CdTe in P6422
functional: r²SCAN+rVV10
shear modulus G: 18 GPa
modulus of elasticity in tension: 49 GPa
expt.: CdTe (F-43m): shear modulus = 14.2 GPa, Young's modulus = 37.3 GPa